First-principles data

PBE0@PBE run on orthorhombic AlB3N4 (Pmm2), P = 1 GPa finished: calculated energy band gap = 4.50 eV
optB86b-vdW run on tetragonal AgScTe2 (P4/mmm), P = 1 GPa finished: calculated energy band gap = 0.00 eV